DFT results

crystal & space group & case & method & remark & result \\
\hline
beta-magnesium dichloride & - & neutral Mg vacancy, 27-atom simulation cell & vdW-DF-cx & - & cell spin magnetic moment 1.931 Bohr magnetons; largest local magnetic moment (spin contribution) 0.292 Bohr magnetons \\
gamma''-Ni$_3$Nb & I4/mmm & - & r2SCAN & - & DOS within ~0.2 eV of E$_F$ 0.407 states/eV per atom; average v$_F$ 4.143 10⁵ m/s \\
Cu3Au-type Pt$_3$Ni & - & (111) slab, 6.7 Å thick & PBE & not the ground state & mean NN distance 2.698 Å; z$_{max}$ − z$_{min}$ of the slab's atomic positions 4.478 Å; shortest interatomic contact 2.689 Å \\
CdZnS$_2$ & R3m & (11$\bar{2}$0) slab, 4.0 Å thick & WC & - & electron affinity (EA) 3.33 eV \\
LiPt$_2$Sn & P6$_3$/mmc & In-on-Li substitution, 1 out of 8 & PET-OMat-S (machine-learned potential) & - & energy of substitution 0.23 eV \\
CaMnSi & P4/nmm & (100) surface, 3.9 Å film & MACE-MPA-0 (machine-learned potential) & - & surface formation energy 1.09 J/m^2 \\
SnPbSe2 & P4/mmm & - & PBE & - & energy of mixing ΔE$_{mix}$ (reference states: PbSe and SnSe, both in space group Fm$\bar{3}$m) 6.662 meV atom⁻¹ \\
yttrium monoaluminate & - & (11$\bar{2}$0)-oriented film, ca. 8 Å thick, in the ordered crystal's own setting, outermost O sites occupied by Se & r2SCAN & - & electron affinity (EA) 4.27 eV \\